First-principles data

Task: estimate the DFT-r2SCAN result for the (010) surface of GdY3Fe4O12 in Pm.
Answer: γ_surf 1.64 J m-2

Q: What does DFT-r2SCAN give for the (101) surface plane of CoIr in I4₁/amd?
A: The γ_surf is 2.47 J m-2.